Simulation summary

Task: estimate the GGA-PBEsol result for BaPbN$_2$C$_2$S$_2$Cl$_2$ (space group Pm) (-2.4% axial strain along [010] at fixed cross-section).
Answer: average nearest-neighbor distance ⟨d$_{NN}$⟩ 1.949 Å, shortest S nearest-neighbour distance 1.620 Å and maximum distance from S to its first-shell neighbors 1.623 Å

Task: estimate the GGA-PBEsol result for InAl$_3$P$_4$ (space group R3m).
Answer: calculated band gap E$_g$ 1.11 eV

Task: estimate the GLLB-SC result for Na$_5$AuO$_2$S (space group P4/mmm) (under biaxial strain of -2.4% in the (001) plane).
Answer: average electron effective mass 0.63 m_e

Q: What does PET-OMAD-S (machine-learned potential) give for SiZrCN (space group P4/mmm)?
A: The lowest zone-center optical phonon frequency (negative if imaginary) is -263.2 cm^-1.

Task: estimate the r²SCAN result for Au$_3$Ge (space group Fm$\bar{3}$m) (under an applied pressure of 10 GPa).
Answer: DOS within ~0.2 eV of E$_F$ 0.163 states/eV per atom and Fermi velocity averaged over the Fermi surface 12.91 10⁵ m/s

Q: What does GGA-PBE give for Dy$_3$Ni$_7$B$_2$ (space group P6$_3$/mmc)?
A: The formation energy from the elements is -0.51 eV per atom.

Task: estimate the GGA-PBE result for Mg$_6$ZnO$_7$ (space group R$\bar{3}$m) (uniaxial strain ε = -1.6% along [0001]).
Answer: mean lateral strain ε$_{lat}$ 0.288 %

Task: estimate the PBE+U result for HfTi3O8 (space group Cmmm) (+1.5% biaxial strain in the (100) plane).
Answer: directional harmonic mean hole mass ⟨1/m$_h$*⟩⁻¹ 2.061 m_e